## θ-CuAl$_2$(001)/WC-type TaN(0001) coincidence interface with Al and Ta terminations respectively, P on an Al site, one solute per 1.08 nm² of interface, lattice-matched at 3:15 surface cells with a 15° twist, mismatch strain of 0.1% and -3.7% taken up by TaN
r2SCAN results
remark: not checked against measurements; an idealized interface, with no sites tried inside the TaN; may depend strongly on the coverage; the host has moments that may be an artifact; the conductor would break within itself first; the fracture surfaces are metastable
free-surface segregation energy E$_{seg}$^FS (solute on the TaN fracture surface, referenced to a substitutional site in bulk CuAl$_2$, negative if bound): -2.93 eV